compound & space group & theory & remark & result \\
\hline
PuCrZnO$_6$ & P$\bar{3}$1c, No. 163 & r2SCAN+U & - & net magnetization 0.45 T \\
WTa & P2$_1$/m, No. 11 & r2SCAN & - & ε$_2$ at 3 eV excluding the intraband (Drude) term 18; ε$_2$ at 5 eV excluding the intraband (Drude) term 16 \\
HfAu$_2$Te$_3$ & P2$_1$/m, No. 11 & r2SCAN+rVV10 & - & theoretical electronic band gap E$_g$ with SOC included 0.00 eV \\
In$_2$TlCsBr$_8$ & I$\bar{4}$, No. 82 & r2SCAN+rVV10 & - & formation energy -1.2 eV atom⁻¹ \\
HfZr12Al3 & P4/mmm & r2SCAN & metallic, and in good metals electrons carry most of the heat & K/G 1.99; longitudinal wave velocity 5.00 km s⁻¹; shear wave velocity 2.74 km s⁻¹; average sound speed v$_{avg}$ 3.06 km s⁻¹; characteristic Debye temperature Θ 327 K; theoretical minimum κ$_L$ 0.75 W/m-K \\
ScAg$_7$F$_{12}$ & R$\bar{3}$, No. 148 & r2SCAN & - & mean atomic volume 15 Å³/atom \\
Al$_4$Mg$_8$Ba & I4/mmm, No. 139 & r2SCAN & - & absorption cross section per unit volume of a small sphere in water from 400 to 700 nm 9.3 μm²/μm³; absorption cross section per unit volume of a small sphere in water from 700 to 1350 nm 2.5 μm²/μm³ \\
wurtzite LaN & P6$_3$mc, No. 186 & r2SCAN & - & Bader volume averaged over La sites 23.1 Å3; Bader volume averaged over N sites 20.7 Å3 \\